Computed values

Within r2SCAN-D4/SMD//B3LYP-D4, the aqueous cleavage of the Si-O bond of Si(CH3)2(OH)-OSiH3 (a cluster model of a low-k organosilicate) by water (helped by H3PO4) (3 further explicit waters, etchant at 1 mol/L, associative path) (remark: this method missed its lab check) is found to have a Gibbs energy barrier at 25 °C (largest rise from the reactants or any minimum reached first) of 94.6 kJ/mol and a log10 of the Eyring rate per bond in s⁻¹ (25 °C, 1 mol/L of etchant) of -3.8.

aqueous-phase scission of the silicon–germanium bond in SiH(GeH3)(SiH3)-GeH3 (a molecular model for SiGe) by the F⁻ ion (3 further explicit waters, etchant at 1 mol/L, associative path) was studied in ωB97M-V/C-PCM//B3LYP-D4 (remark: this method missed its lab check; ωB97M-V's barriers for Ge and SiGe are far above those from measured etch rates), where its Gibbs energy barrier at 25 °C (largest rise from the reactants or any minimum reached first) equals 85.6 kJ/mol and its log10 of the Eyring rate per bond in s⁻¹ (25 °C, 1 mol/L of etchant) equals -2.2.

the aqueous oxidation of the Si-P bond of SiH2(OH)-PH2 (a cluster model of phosphorus-doped silicon) by H2O2 (3 further explicit waters, etchant at 1 mol/L, an alternative to the lowest path found, multistep oxidation) was studied in ωB97M-V/SMD//B3LYP-D4 (remark: this method missed its lab check; probably too high, as this functional overestimates saddles with a long O-O bond), where its Gibbs energy barrier at 25 °C (largest rise from the reactants or any minimum reached first) equals 125.8 kJ/mol.

B–O bond cleavage in B(OH)2-OSi(OH)3 (a borosilicate glass cluster model) by H2PO4⁻ in aqueous solution (3 further explicit waters, etchant at 1 mol/L, associative path) was studied in PBE0-D3(BJ)/SMD//B3LYP-D4 (remark: this method missed its lab check), where its Gibbs energy barrier at 25 °C (largest rise from the reactants or any minimum reached first) equals 45.9 kJ/mol and its log10 of the Eyring rate per bond in s⁻¹ (25 °C, 1 mol/L of etchant) equals 4.7.

Within LC-ωPBE-D3(BJ)/SMD//B3LYP-D4, Si-O bond breaking by OH⁻(aq) in SiO2 modeled as a SiF3-OSiH3 cluster (3 further explicit waters, etchant at 1 mol/L, associative path) (remark: this method missed its lab check) is found to have a Gibbs energy barrier at 25 °C (largest rise from the reactants or any minimum reached first) of 62.5 kJ/mol and a log10 of the Eyring rate per bond in s⁻¹ (25 °C, 1 mol/L of etchant) of 1.8.

Within r2SCAN-D4/SMD//B3LYP-D4, the aqueous cleavage of the Si-O bond of SiH2(OSiH3)-OSiH3 (a cluster model of hydrogen silsesquioxane) by HF with H3O⁺ (3 further explicit waters, etchant at 1 mol/L, its parts already together, associative path) (remark: this method missed its lab check) is found to have a Gibbs energy barrier at 25 °C (largest rise from the reactants or any minimum reached first) of 62.9 kJ/mol and a log10 of the Eyring rate per bond in s⁻¹ (25 °C, 1 mol/L of preassociated etchant) of 1.8.

Within r2SCAN-D4/SMD//B3LYP-D4, the Si–Si cleavage step involving two HF molecules in aqueous silicon etching (cluster model Si(SiH3)2(OH)-SiH3) (3 further explicit waters, etchant at 1 mol/L, its parts already together, associative path) (remark: this method missed its lab check) is found to have a Gibbs energy barrier at 25 °C (largest rise from the reactants or any minimum reached first) of 104.6 kJ/mol and a log10 of the Eyring rate per bond in s⁻¹ (25 °C, 1 mol/L of preassociated etchant) of -5.5.

the aqueous cleavage of the Si-O bond of Si(OH)F2-OSiH3 (a cluster model of SiO2) by HF with H3O⁺ (3 further explicit waters, etchant at 1 mol/L, its parts already together, associative path) was studied in r2SCAN-D4/SMD//B3LYP-D4 (remark: this method missed its lab check), where its Gibbs energy barrier at 25 °C (largest rise from the reactants or any minimum reached first) equals 43.7 kJ/mol and its log10 of the Eyring rate per bond in s⁻¹ (25 °C, 1 mol/L of preassociated etchant) equals 5.1.

the aqueous-phase reaction of HCl with Si(SiH3)(OH)2-SiH3 (Si cluster model) that breaks the Si-Si bond (3 further explicit waters, etchant at 1 mol/L, its parts already together, direct path with no adduct) was studied in PBE0-D3(BJ)/SMD//B3LYP-D4 (remark: this method missed its lab check), where its Gibbs energy barrier at 25 °C (largest rise from the reactants or any minimum reached first) equals 108.1 kJ/mol and its log10 of the Eyring rate per bond in s⁻¹ (25 °C, 1 mol/L of preassociated etchant) equals -6.1.

the aqueous cleavage of the Nb-O bond of NbO(OH)2-ONbO(OH)2 (a cluster model of Nb2O5) by HF (3 further explicit waters, etchant at 1 mol/L, an alternative to the lowest path found, a path on which the metal first binds the new group) was studied in ωB97M-V/SMD//B3LYP-D4 (remark: this method missed its lab check; rough, as a constrained structure stands in for a saddle; the metal has fewer neighbors than in many solids, so may react far more easily than its film; the metal may hold too few waters; ωB97M-V's barriers on metals are below measured ones; forms with a further bridge, which can be much lower, were left out), where its Gibbs energy barrier at 25 °C (largest rise from the reactants or any minimum reached first) equals 80.8 kJ/mol.

the aqueous cleavage of the Ge-Si bond of Ge(SiH3)(OH)2-SiH3 (a cluster model of SiGe) by HF with H3O⁺ (3 further explicit waters, etchant at 1 mol/L, its parts already together, associative path) was studied in ωB97M-V/C-PCM//B3LYP-D4 (remark: this method missed its lab check; ωB97M-V's barriers for Ge and SiGe are far above those from measured etch rates), where its Gibbs energy barrier at 25 °C (largest rise from the reactants or any minimum reached first) equals 185.8 kJ/mol and its log10 of the Eyring rate per bond in s⁻¹ (25 °C, 1 mol/L of preassociated etchant) equals -19.8.

Within r2SCAN-D4/SMD//B3LYP-D4, B-O bond breaking by acid hydrolysis (H3O⁺, aqueous) in the B(OH)2-OB(OH)2 cluster model of B2O3 (3 further explicit waters, etchant at 1 mol/L, an alternative to the lowest path found, associative path) (remark: this method missed its lab check; probably too high, as the hydronium must stay beside the bond) is found to have a Gibbs energy barrier at 25 °C (largest rise from the reactants or any minimum reached first) of 64.7 kJ/mol.

Within PBE0-D3(BJ)/SMD//B3LYP-D4, the aqueous cleavage of the Ge-Ge bond of Ge(GeH3)(OH)2-GeH3 (a cluster model of germanium) by water (helped by F⁻) (3 further explicit waters, etchant at 1 mol/L, direct path with no adduct) (remark: this method missed its lab check; ωB97M-V's barriers for Ge and SiGe are far above those from measured etch rates) is found to have a Gibbs energy barrier at 25 °C (largest rise from the reactants or any minimum reached first) of 112.6 kJ/mol and a log10 of the Eyring rate per bond in s⁻¹ (25 °C, 1 mol/L of etchant) of -6.9.

aqueous Si–N bond hydrolysis in the silicon nitride model cluster SiF3-NHSiH3 with assistance from H2PO4⁻ (3 further explicit waters, etchant at 1 mol/L, associative path) was studied in r2SCAN-D4/SMD//B3LYP-D4 (remark: this method missed its lab check; ωB97M-V's Si-N barriers are far below those from measured etch rates), where its Gibbs energy barrier at 25 °C (largest rise from the reactants or any minimum reached first) equals 44.6 kJ/mol and its log10 of the Eyring rate per bond in s⁻¹ (25 °C, 1 mol/L of etchant) equals 5.0.

the aqueous SiH(SiH3)2–Br + H2O reaction (Si–Br cleavage, cluster model of Si following a halogen etch) (3 further explicit waters, in pure water, an alternative to the lowest path found, direct path with no adduct) was studied in PBE0-D3(BJ)/SMD//B3LYP-D4 (remark: this method missed its lab check; rough, as a constrained structure stands in for a saddle), where its Gibbs energy barrier at 25 °C (largest rise from the reactants or any minimum reached first) equals 26.1 kJ/mol.

Within PBE0-D3(BJ)/SMD//B3LYP-D4, aqueous hydrolysis of the Si–O bond in the Hf silicate model cluster Si(OH)3-OHf(OH)3 with the assistance of H3PO4 (3 further explicit waters, etchant at 1 mol/L, associative path) (remark: this method missed its lab check; the metal has fewer neighbors than in many solids, so may react far more easily than its film; the metal may hold too few waters; forms with a further bridge, which can be much lower, were left out) is found to have a Gibbs energy barrier at 25 °C (largest rise from the reactants or any minimum reached first) of 86.2 kJ/mol and a log10 of the Eyring rate per bond in s⁻¹ (25 °C, 1 mol/L of etchant) of -2.3.